Relaxed structures from a DFT study of these cases:
- a 2-atom Bi cluster on bare MgO(100)
- a single Bi adatom on bare MgO(100)
- a 3-atom Bi cluster on bare MgO(100)
- a 4-atom Bi cluster on bare MgO(100)
- a 5-atom Bi cluster on bare MgO(100)
- a 6-atom Bi cluster on bare MgO(100)

They can include metastable forms and reference structures, such as a clean host or a free molecule. Learned potentials proposed many of the starting structures, and made any amorphous part.

A slab (Bi6Mg48O48), relaxed in r2SCAN+rVV10 with the first 32 atoms held:
102
Lattice="11.8655 0 0 0 11.8655 0 0 0 22.7" pbc="T T F"
O 1.465 1.476 2
O 4.431 1.476 2
O 7.398 1.476 2
O 10.364 1.476 2
Mg 2.948 2.96 2.04
Mg 5.915 2.96 2.04
Mg 8.881 2.96 2.04
Mg 11.847 2.96 2.04
O 1.465 4.443 2
O 4.431 4.443 2
O 7.398 4.443 2
O 10.364 4.443 2
Mg 2.948 5.926 2.04
Mg 5.915 5.926 2.04
Mg 8.881 5.926 2.04
Mg 11.847 5.926 2.04
O 1.465 7.409 2
O 4.431 7.409 2
O 7.398 7.409 2
O 10.364 7.409 2
Mg 2.948 8.892 2.04
Mg 5.915 8.892 2.04
Mg 8.881 8.892 2.04
Mg 11.847 8.892 2.04
O 1.465 10.376 2
O 4.431 10.376 2
O 7.398 10.376 2
O 10.364 10.376 2
Mg 2.948 11.859 2.04
Mg 5.915 11.859 2.04
Mg 8.881 11.859 2.04
Mg 11.847 11.859 2.04
Mg 1.465 1.477 4.113
Mg 4.434 1.472 4.123
Mg 7.401 1.471 4.117
Mg 10.359 1.477 4.125
O 2.96 2.968 4.131
O 5.902 2.971 4.128
O 8.879 2.959 4.116
O 11.85 2.956 4.115
Mg 1.464 4.448 4.124
Mg 4.431 4.45 4.096
Mg 7.399 4.447 4.125
Mg 10.363 4.444 4.116
O 2.957 5.912 4.136
O 5.904 5.91 4.132
O 8.881 5.925 4.115
O 11.848 5.928 4.116
Mg 1.47 7.406 4.116
Mg 4.433 7.41 4.128
Mg 7.396 7.412 4.12
Mg 10.36 7.409 4.126
O 2.943 8.895 4.116
O 5.915 8.891 4.114
O 8.896 8.902 4.133
O 11.836 8.906 4.127
Mg 1.469 10.373 4.122
Mg 4.436 10.371 4.121
Mg 7.397 10.372 4.129
Mg 10.357 10.376 4.099
O 11.839 11.848 4.13
O 2.945 11.862 4.12
O 5.913 11.864 4.117
O 8.894 11.851 4.136
Mg 0.015 0.034 6.195
O 1.466 1.476 6.23
O 4.43 1.483 6.238
O 7.394 1.485 6.213
O 10.37 1.48 6.223
Mg 2.908 2.928 6.199
Mg 5.954 2.925 6.193
Mg 8.887 2.965 6.205
Mg 11.838 2.968 6.202
O 1.46 4.435 6.217
O 7.396 4.439 6.231
O 10.363 4.444 6.233
Mg 8.885 5.923 6.206
Mg 11.842 5.921 6.207
Mg 5.947 5.967 6.238
O 1.457 7.416 6.209
O 4.429 7.411 6.2
O 7.404 7.399 6.201
O 10.369 7.409 6.229
Mg 0.013 8.854 6.194
Mg 2.959 8.893 6.215
Mg 5.914 8.894 6.23
Mg 8.841 8.859 6.249
O 1.459 10.377 6.236
O 4.428 10.379 6.236
O 7.394 10.375 6.198
Mg 5.915 11.846 6.217
Mg 2.957 11.85 6.206
Mg 8.841 0.024 6.256
Mg 2.913 5.964 6.258
O 4.435 4.434 6.381
O 10.374 10.376 6.375
Bi 10.567 10.419 8.846
Bi 4.475 4.262 8.851
Bi 2.525 6.244 9.631
Bi 8.224 0.027 9.666
Bi 5.411 6.922 9.699
Bi 8.157 8.935 9.669

A slab (Bi6Mg48O48), relaxed in r2SCAN+rVV10 with the first 32 atoms held:
102
Lattice="11.8655 0 0 0 11.8655 0 0 0 22.7" pbc="T T F"
O 1.465 1.476 2
O 4.431 1.476 2
O 7.398 1.476 2
O 10.364 1.476 2
Mg 2.948 2.96 2.04
Mg 5.915 2.96 2.04
Mg 8.881 2.96 2.04
Mg 11.847 2.96 2.04
O 1.465 4.443 2
O 4.431 4.443 2
O 7.398 4.443 2
O 10.364 4.443 2
Mg 2.948 5.926 2.04
Mg 5.915 5.926 2.04
Mg 8.881 5.926 2.04
Mg 11.847 5.926 2.04
O 1.465 7.409 2
O 4.431 7.409 2
O 7.398 7.409 2
O 10.364 7.409 2
Mg 2.948 8.892 2.04
Mg 5.915 8.892 2.04
Mg 8.881 8.892 2.04
Mg 11.847 8.892 2.04
O 1.465 10.376 2
O 4.431 10.376 2
O 7.398 10.376 2
O 10.364 10.376 2
Mg 2.948 11.859 2.04
Mg 5.915 11.859 2.04
Mg 8.881 11.859 2.04
Mg 11.847 11.859 2.04
Mg 1.463 1.477 4.12
Mg 4.433 1.477 4.119
Mg 7.399 1.476 4.122
Mg 10.363 1.476 4.121
O 2.948 2.96 4.123
O 5.914 2.96 4.122
O 8.881 2.96 4.121
O 11.847 2.96 4.122
Mg 1.463 4.442 4.12
Mg 4.433 4.442 4.12
Mg 7.399 4.443 4.122
Mg 10.363 4.443 4.122
O 2.948 5.923 4.118
O 5.915 5.925 4.121
O 8.881 5.926 4.122
O 11.847 5.925 4.122
Mg 1.464 7.41 4.118
Mg 4.432 7.409 4.117
Mg 7.398 7.41 4.123
Mg 10.365 7.41 4.124
O 2.948 8.892 4.121
O 5.915 8.892 4.123
O 8.881 8.892 4.123
O 11.848 8.892 4.126
Mg 1.464 10.375 4.118
Mg 4.432 10.375 4.117
Mg 7.398 10.375 4.123
Mg 10.365 10.374 4.124
O 2.948 11.862 4.118
O 5.915 11.86 4.121
O 8.881 11.858 4.123
O 11.847 11.86 4.122
Mg 2.949 0.004 6.191
O 1.465 1.477 6.245
O 4.431 1.477 6.244
O 7.398 1.477 6.242
O 10.363 1.478 6.242
Mg 2.948 2.959 6.207
Mg 5.916 2.96 6.206
Mg 8.88 2.96 6.205
Mg 11.845 2.959 6.206
O 1.465 4.442 6.245
O 4.431 4.442 6.244
O 7.398 4.442 6.242
O 10.363 4.441 6.242
Mg 2.949 5.915 6.191
Mg 5.919 5.922 6.205
Mg 8.88 5.925 6.207
Mg 11.841 5.92 6.205
O 1.471 7.402 6.228
O 4.43 7.403 6.227
O 7.397 7.409 6.245
O 10.363 7.408 6.243
Mg 2.951 8.893 6.211
Mg 5.918 8.893 6.215
Mg 8.881 8.892 6.208
Mg 11.843 8.893 6.225
O 1.471 10.383 6.228
O 4.43 10.382 6.227
O 7.397 10.376 6.245
O 10.363 10.377 6.243
Mg 5.919 11.863 6.205
Mg 8.88 11.86 6.207
Mg 11.841 11.864 6.205
Bi 1.139 7.381 9.414
Bi 1.129 10.389 9.418
Bi 4.212 7.388 9.498
Bi 4.202 10.393 9.5
Bi 1.041 8.881 12.051
Bi 4.08 8.889 12.133

A slab (Bi6Mg48O48), relaxed in r2SCAN+rVV10 with the first 32 atoms held:
102
Lattice="11.8655 0 0 0 11.8655 0 0 0 22.7" pbc="T T F"
O 1.465 1.476 2
O 4.431 1.476 2
O 7.398 1.476 2
O 10.364 1.476 2
Mg 2.948 2.96 2.04
Mg 5.915 2.96 2.04
Mg 8.881 2.96 2.04
Mg 11.847 2.96 2.04
O 1.465 4.443 2
O 4.431 4.443 2
O 7.398 4.443 2
O 10.364 4.443 2
Mg 2.948 5.926 2.04
Mg 5.915 5.926 2.04
Mg 8.881 5.926 2.04
Mg 11.847 5.926 2.04
O 1.465 7.409 2
O 4.431 7.409 2
O 7.398 7.409 2
O 10.364 7.409 2
Mg 2.948 8.892 2.04
Mg 5.915 8.892 2.04
Mg 8.881 8.892 2.04
Mg 11.847 8.892 2.04
O 1.465 10.376 2
O 4.431 10.376 2
O 7.398 10.376 2
O 10.364 10.376 2
Mg 2.948 11.859 2.04
Mg 5.915 11.859 2.04
Mg 8.881 11.859 2.04
Mg 11.847 11.859 2.04
Mg 1.465 1.476 4.115
Mg 4.432 1.475 4.118
Mg 7.397 1.475 4.118
Mg 10.364 1.476 4.115
O 2.95 2.96 4.116
O 5.915 2.96 4.121
O 8.879 2.96 4.116
O 11.847 2.959 4.12
Mg 1.464 4.444 4.116
Mg 4.432 4.444 4.118
Mg 7.397 4.444 4.118
Mg 10.365 4.444 4.116
O 2.949 5.926 4.12
O 5.915 5.926 4.12
O 8.88 5.926 4.12
O 11.847 5.925 4.125
Mg 1.464 7.409 4.121
Mg 4.431 7.41 4.119
Mg 7.398 7.41 4.119
Mg 10.365 7.409 4.121
O 2.948 8.893 4.12
O 5.915 8.893 4.119
O 8.881 8.893 4.12
O 11.847 8.893 4.12
Mg 1.465 10.375 4.12
Mg 4.431 10.375 4.119
Mg 7.398 10.375 4.119
Mg 10.364 10.376 4.121
O 2.949 11.858 4.119
O 5.915 11.859 4.12
O 8.88 11.858 4.119
O 11.847 11.859 4.121
O 1.471 1.476 6.223
O 4.432 1.477 6.239
O 7.397 1.477 6.239
O 10.358 1.477 6.223
Mg 2.957 2.958 6.187
Mg 5.915 2.96 6.202
Mg 8.872 2.958 6.187
Mg 11.848 2.955 6.21
O 1.472 4.436 6.225
O 4.432 4.443 6.24
O 7.397 4.443 6.24
O 10.357 4.436 6.224
Mg 2.953 5.933 6.2
Mg 5.914 5.928 6.202
Mg 8.875 5.932 6.2
Mg 11.847 5.93 6.221
O 1.466 7.411 6.236
O 4.433 7.41 6.236
O 7.396 7.411 6.236
O 10.362 7.411 6.236
Mg 2.949 8.893 6.202
Mg 5.915 8.893 6.2
Mg 8.88 8.893 6.202
Mg 11.847 8.893 6.202
O 1.465 10.377 6.24
O 4.432 10.376 6.237
O 7.397 10.376 6.237
O 10.364 10.377 6.24
Mg 2.951 11.855 6.2
Mg 5.914 11.858 6.201
Mg 8.878 11.855 6.2
Mg 11.848 11.856 6.207
Bi 1.474 4.932 9.39
Bi 10.33 4.914 9.382
Bi 10.35 1.843 9.508
Bi 1.489 1.863 9.514
Bi 11.827 5.073 12.018
Bi 11.847 2.035 12.141

A slab (Bi6Mg48O48), relaxed in PBEsol with the first 32 atoms held:
102
Lattice="11.8655 0 0 0 11.8655 0 0 0 22.7" pbc="T T F"
O 1.465 1.476 2
O 4.431 1.476 2
O 7.398 1.476 2
O 10.364 1.476 2
Mg 2.948 2.96 2.04
Mg 5.915 2.96 2.04
Mg 8.881 2.96 2.04
Mg 11.847 2.96 2.04
O 1.465 4.443 2
O 4.431 4.443 2
O 7.398 4.443 2
O 10.364 4.443 2
Mg 2.948 5.926 2.04
Mg 5.915 5.926 2.04
Mg 8.881 5.926 2.04
Mg 11.847 5.926 2.04
O 1.465 7.409 2
O 4.431 7.409 2
O 7.398 7.409 2
O 10.364 7.409 2
Mg 2.948 8.892 2.04
Mg 5.915 8.892 2.04
Mg 8.881 8.892 2.04
Mg 11.847 8.892 2.04
O 1.465 10.376 2
O 4.431 10.376 2
O 7.398 10.376 2
O 10.364 10.376 2
Mg 2.948 11.859 2.04
Mg 5.915 11.859 2.04
Mg 8.881 11.859 2.04
Mg 11.847 11.859 2.04
O 5.931 0.003 4.142
O 8.869 0.008 4.143
Mg 1.471 1.471 4.138
Mg 4.429 1.474 4.142
Mg 7.389 1.478 4.107
Mg 10.367 1.475 4.138
O 8.871 2.947 4.147
O 2.945 2.966 4.13
O 11.843 2.964 4.133
Mg 1.466 4.439 4.138
Mg 4.434 4.436 4.132
Mg 7.393 4.442 4.14
Mg 10.363 4.443 4.13
O 2.934 5.938 4.143
O 5.913 5.925 4.129
O 8.884 5.923 4.127
O 11.86 5.936 4.147
Mg 1.464 7.417 4.107
Mg 4.433 7.411 4.136
Mg 7.398 7.409 4.129
Mg 10.365 7.414 4.14
O 2.938 8.876 4.142
O 5.917 8.89 4.124
O 8.882 8.894 4.129
Mg 1.467 10.378 4.143
Mg 4.429 10.379 4.13
Mg 7.396 10.374 4.137
Mg 10.37 10.373 4.133
O 2.949 11.857 4.13
O 11.841 11.861 4.131
O 5.928 2.951 4.15
O 11.856 8.879 4.151
O 4.433 1.478 6.223
Mg 2.946 2.948 6.244
Mg 8.908 2.996 6.233
Mg 11.854 2.953 6.231
O 7.406 4.447 6.249
O 4.424 4.451 6.241
Mg 2.986 5.893 6.223
Mg 5.921 5.929 6.232
Mg 8.873 5.934 6.225
Mg 11.81 5.898 6.233
O 10.36 7.4 6.248
Mg 5.921 8.886 6.225
Mg 8.878 8.886 6.233
O 1.463 10.373 6.225
O 4.447 10.36 6.218
O 10.355 10.383 6.242
Mg 8.912 11.823 6.224
Mg 11.858 11.861 6.244
O 1.458 1.484 6.26
O 10.355 1.48 6.271
Mg 5.876 2.996 6.294
O 10.365 4.442 6.263
O 1.462 4.452 6.271
O 4.432 7.404 6.258
O 7.398 7.409 6.261
Mg 2.988 8.935 6.252
Mg 11.81 8.931 6.296
O 7.404 10.375 6.257
Mg 5.873 11.82 6.254
Mg 2.948 11.86 6.286
O 7.401 1.472 6.418
O 1.471 7.405 6.42
Bi 7.396 1.369 8.887
Bi 1.588 7.398 8.881
Bi 4.572 0.514 9.499
Bi 2.352 10.237 9.51
Bi 5.493 3.334 9.692
Bi 11.424 9.237 9.682

A slab (Bi6Mg48O48), relaxed in rev-vdW-DF2 with the first 32 atoms held:
102
Lattice="11.8655 0 0 0 11.8655 0 0 0 22.7" pbc="T T F"
O 1.465 1.476 2
O 4.431 1.476 2
O 7.398 1.476 2
O 10.364 1.476 2
Mg 2.948 2.96 2.04
Mg 5.915 2.96 2.04
Mg 8.881 2.96 2.04
Mg 11.847 2.96 2.04
O 1.465 4.443 2
O 4.431 4.443 2
O 7.398 4.443 2
O 10.364 4.443 2
Mg 2.948 5.926 2.04
Mg 5.915 5.926 2.04
Mg 8.881 5.926 2.04
Mg 11.847 5.926 2.04
O 1.465 7.409 2
O 4.431 7.409 2
O 7.398 7.409 2
O 10.364 7.409 2
Mg 2.948 8.892 2.04
Mg 5.915 8.892 2.04
Mg 8.881 8.892 2.04
Mg 11.847 8.892 2.04
O 1.465 10.376 2
O 4.431 10.376 2
O 7.398 10.376 2
O 10.364 10.376 2
Mg 2.948 11.859 2.04
Mg 5.915 11.859 2.04
Mg 8.881 11.859 2.04
Mg 11.847 11.859 2.04
Mg 7.39 1.477 4.122
O 2.946 2.965 4.147
Mg 4.435 4.437 4.148
Mg 10.364 4.443 4.146
O 5.913 5.925 4.146
O 8.884 5.923 4.145
Mg 1.464 7.417 4.122
Mg 7.398 7.409 4.146
O 5.916 8.89 4.143
O 8.882 8.894 4.146
Mg 4.429 10.379 4.149
Mg 10.37 10.372 4.149
O 2.949 11.857 4.147
O 11.842 11.861 4.147
O 5.93 0.002 4.159
O 8.87 0.006 4.16
Mg 1.47 1.471 4.153
Mg 4.429 1.474 4.16
Mg 10.368 1.475 4.154
O 8.872 2.948 4.163
O 5.927 2.951 4.164
O 11.843 2.963 4.151
Mg 1.466 4.439 4.154
Mg 7.393 4.443 4.156
O 2.935 5.937 4.16
O 11.859 5.935 4.163
Mg 4.433 7.412 4.153
Mg 10.364 7.414 4.156
O 2.939 8.877 4.159
O 11.856 8.88 4.165
Mg 1.467 10.378 4.16
Mg 7.395 10.374 4.154
O 1.46 1.481 6.292
O 4.433 1.478 6.257
O 10.357 1.478 6.299
Mg 2.947 2.948 6.277
Mg 5.879 2.992 6.324
Mg 8.907 2.994 6.265
Mg 11.854 2.952 6.269
O 4.426 4.45 6.272
O 7.404 4.446 6.279
O 10.365 4.442 6.294
O 1.463 4.45 6.3
Mg 2.983 5.895 6.255
Mg 5.92 5.93 6.268
Mg 8.873 5.933 6.264
Mg 11.812 5.899 6.265
O 4.431 7.405 6.289
O 7.397 7.41 6.293
O 10.361 7.402 6.277
Mg 2.983 8.931 6.287
Mg 5.92 8.887 6.263
Mg 8.877 8.887 6.269
Mg 11.813 8.927 6.325
O 1.463 10.373 6.26
O 4.443 10.364 6.254
O 7.402 10.376 6.288
O 10.357 10.382 6.272
Mg 5.877 11.824 6.29
Mg 8.91 11.825 6.257
Mg 2.948 11.86 6.314
Mg 11.858 11.861 6.277
O 7.402 1.472 6.444
O 1.471 7.405 6.447
Bi 7.44 1.404 8.983
Bi 1.556 7.36 8.978
Bi 4.63 0.484 9.657
Bi 2.33 10.199 9.678
Bi 5.486 3.362 9.78
Bi 11.358 9.213 9.762

A slab (Bi6Mg48O48), relaxed in PBEsol with the first 32 atoms held:
102
Lattice="11.8655 0 0 0 11.8655 0 0 0 22.7" pbc="T T F"
O 1.465 1.476 2
O 4.431 1.476 2
O 7.398 1.476 2
O 10.364 1.476 2
Mg 2.948 2.96 2.04
Mg 5.915 2.96 2.04
Mg 8.881 2.96 2.04
Mg 11.847 2.96 2.04
O 1.465 4.443 2
O 4.431 4.443 2
O 7.398 4.443 2
O 10.364 4.443 2
Mg 2.948 5.926 2.04
Mg 5.915 5.926 2.04
Mg 8.881 5.926 2.04
Mg 11.847 5.926 2.04
O 1.465 7.409 2
O 4.431 7.409 2
O 7.398 7.409 2
O 10.364 7.409 2
Mg 2.948 8.892 2.04
Mg 5.915 8.892 2.04
Mg 8.881 8.892 2.04
Mg 11.847 8.892 2.04
O 1.465 10.376 2
O 4.431 10.376 2
O 7.398 10.376 2
O 10.364 10.376 2
Mg 2.948 11.859 2.04
Mg 5.915 11.859 2.04
Mg 8.881 11.859 2.04
Mg 11.847 11.859 2.04
Mg 1.463 1.477 4.133
Mg 4.433 1.477 4.133
Mg 7.399 1.476 4.134
Mg 10.363 1.476 4.134
O 2.948 2.96 4.136
O 5.914 2.96 4.134
O 8.881 2.96 4.133
O 11.848 2.96 4.134
Mg 1.463 4.442 4.133
Mg 4.433 4.442 4.133
Mg 7.399 4.443 4.135
Mg 10.363 4.443 4.135
O 2.948 5.923 4.132
O 5.915 5.926 4.135
O 8.881 5.926 4.135
O 11.847 5.925 4.135
Mg 1.465 7.411 4.133
Mg 4.431 7.41 4.132
Mg 7.397 7.41 4.137
Mg 10.365 7.41 4.138
O 2.948 8.892 4.14
O 5.914 8.892 4.139
O 8.88 8.893 4.136
O 11.848 8.892 4.141
Mg 1.465 10.373 4.133
Mg 4.431 10.374 4.132
Mg 7.397 10.375 4.137
Mg 10.366 10.374 4.138
O 2.948 11.861 4.132
O 5.915 11.859 4.135
O 8.881 11.858 4.135
O 11.847 11.859 4.136
Mg 2.949 0.007 6.22
Mg 11.839 0.001 6.231
Mg 2.948 2.959 6.229
Mg 5.917 2.959 6.229
Mg 8.88 2.96 6.227
Mg 11.845 2.959 6.229
Mg 2.949 5.912 6.22
Mg 5.921 5.92 6.23
Mg 8.88 5.925 6.23
Mg 11.839 5.919 6.231
Mg 5.921 8.893 6.246
Mg 8.88 8.892 6.231
Mg 5.921 11.864 6.23
Mg 8.88 11.86 6.23
O 1.464 1.478 6.272
O 4.433 1.478 6.272
O 7.399 1.478 6.269
O 10.362 1.478 6.269
O 1.464 4.441 6.273
O 4.432 4.441 6.271
O 7.399 4.441 6.269
O 10.362 4.441 6.269
O 1.47 7.399 6.258
O 4.431 7.401 6.261
O 7.398 7.408 6.273
O 10.361 7.407 6.272
Mg 2.952 8.893 6.261
Mg 11.84 8.892 6.26
O 1.47 10.385 6.26
O 4.431 10.384 6.258
O 7.398 10.377 6.273
O 10.362 10.377 6.272
Bi 1.184 7.39 9.382
Bi 1.188 10.391 9.38
Bi 4.252 7.402 9.472
Bi 4.255 10.401 9.476
Bi 1.09 8.893 12.015
Bi 4.114 8.899 12.103

A slab (Bi6Mg48O48), relaxed in rev-vdW-DF2 with the first 32 atoms held:
102
Lattice="11.8655 0 0 0 11.8655 0 0 0 22.7" pbc="T T F"
O 1.465 1.476 2
O 4.431 1.476 2
O 7.398 1.476 2
O 10.364 1.476 2
Mg 2.948 2.96 2.04
Mg 5.915 2.96 2.04
Mg 8.881 2.96 2.04
Mg 11.847 2.96 2.04
O 1.465 4.443 2
O 4.431 4.443 2
O 7.398 4.443 2
O 10.364 4.443 2
Mg 2.948 5.926 2.04
Mg 5.915 5.926 2.04
Mg 8.881 5.926 2.04
Mg 11.847 5.926 2.04
O 1.465 7.409 2
O 4.431 7.409 2
O 7.398 7.409 2
O 10.364 7.409 2
Mg 2.948 8.892 2.04
Mg 5.915 8.892 2.04
Mg 8.881 8.892 2.04
Mg 11.847 8.892 2.04
O 1.465 10.376 2
O 4.431 10.376 2
O 7.398 10.376 2
O 10.364 10.376 2
Mg 2.948 11.859 2.04
Mg 5.915 11.859 2.04
Mg 8.881 11.859 2.04
Mg 11.847 11.859 2.04
Mg 1.464 1.477 4.15
Mg 4.433 1.477 4.149
Mg 1.463 4.442 4.15
Mg 4.433 4.442 4.15
O 2.948 5.923 4.148
Mg 1.464 7.41 4.148
Mg 4.432 7.41 4.148
Mg 1.464 10.374 4.148
Mg 4.432 10.375 4.148
O 2.948 11.861 4.148
Mg 7.399 1.476 4.152
Mg 10.363 1.476 4.152
O 2.948 2.96 4.153
O 5.914 2.96 4.152
O 8.881 2.96 4.152
O 11.847 2.96 4.152
Mg 7.399 4.443 4.152
Mg 10.363 4.443 4.152
O 5.915 5.925 4.151
O 8.881 5.926 4.153
O 11.847 5.925 4.152
Mg 7.398 7.41 4.154
Mg 10.365 7.41 4.154
O 2.948 8.892 4.151
O 5.915 8.892 4.154
O 8.881 8.892 4.154
O 11.848 8.892 4.156
Mg 7.398 10.375 4.153
Mg 10.365 10.374 4.154
O 5.915 11.86 4.151
O 8.881 11.858 4.153
O 11.847 11.86 4.152
Mg 2.949 0.003 6.252
O 1.465 1.477 6.304
O 4.431 1.477 6.303
O 7.398 1.477 6.301
O 10.363 1.478 6.301
Mg 2.948 2.959 6.269
Mg 5.916 2.959 6.268
Mg 8.881 2.96 6.267
Mg 11.845 2.959 6.268
O 1.465 4.442 6.304
O 4.431 4.442 6.303
O 7.398 4.442 6.301
O 10.363 4.441 6.301
Mg 2.949 5.916 6.252
Mg 5.919 5.922 6.267
Mg 8.88 5.925 6.269
Mg 11.841 5.921 6.266
O 1.471 7.402 6.288
O 4.431 7.403 6.289
O 7.397 7.409 6.305
O 10.363 7.408 6.303
Mg 2.951 8.893 6.273
Mg 5.918 8.893 6.278
Mg 8.881 8.892 6.27
Mg 11.844 8.892 6.288
O 1.47 10.383 6.288
O 4.431 10.381 6.288
O 7.397 10.376 6.305
O 10.363 10.377 6.303
Mg 5.919 11.863 6.266
Mg 8.88 11.859 6.269
Mg 11.841 11.864 6.266
Bi 1.103 7.369 9.537
Bi 1.098 10.406 9.539
Bi 4.2 7.379 9.617
Bi 4.194 10.412 9.617
Bi 1.005 8.885 12.191
Bi 4.073 8.895 12.27
